DFT results

* wurtzite-stannite Cu2HgGeS4 in Pmn21: r2SCAN+D3(BJ)+SOC calculated widest band gap in the vicinity of the Fermi level 0.344 eV, calculated ε(lowest unoccupied) − ε(highest occupied) 0.344 eV [experimental value: band gap = 1.6 eV (high-temperature orthorhombic)]
* Hf4 S3 Se7 Sn1 in P3m1, P atom occupying a Se lattice site (P_Se) (site 1 of 7), 4.76% P substitution: HSE06+D3(BJ) calculated widest band gap in the vicinity of the Fermi level 0.568 eV, calculated ε(lowest unoccupied) − ε(highest occupied) 0.000 eV
* Ba2CaS3 in P-3m1, P substituting for S (next to 3 Ba and 3 Ca), 1 in 12: B3LYP (remark: doubtful) calculated widest band gap in the vicinity of the Fermi level 1.554 eV
* LiNbO3-type magnesium titanium trioxide: HSE06 calculated widest band gap in the vicinity of the Fermi level 5.112 eV, calculated ε(lowest unoccupied) − ε(highest occupied) 5.112 eV [experimental value: MgTiO3 (geikielite, R-3): band gap = 3.7 eV]
* ordered Sn0.5Ge0.25Si0.25O2 in Imm2, W atom occupying a Sn lattice site (W_Sn) (site 2 of 2), on 1 of 8 sublattice sites: HISS (remark: doubtful) calculated widest band gap in the vicinity of the Fermi level 2.139 eV
* beryllium diphosphide in C2/c: HSE06 calculated widest band gap in the vicinity of the Fermi level 1.566 eV, calculated ε(lowest unoccupied) − ε(highest occupied) 1.566 eV
* gadolinium orthotantalate in P2/c, Bi atom occupying a Ta lattice site (Bi_Ta), on 1 of 4 sublattice sites: PBEsol+U calculated widest band gap in the vicinity of the Fermi level 2.162 eV, calculated ε(lowest unoccupied) − ε(highest occupied) 2.162 eV
* N2 Si1 in Pa-3, B atom occupying a N lattice site (B_N), on 1 of 16 sublattice sites: GW (G0W0@HSE06) calculated widest band gap in the vicinity of the Fermi level 3.238 eV, calculated ε(lowest unoccupied) − ε(highest occupied) 1.476 eV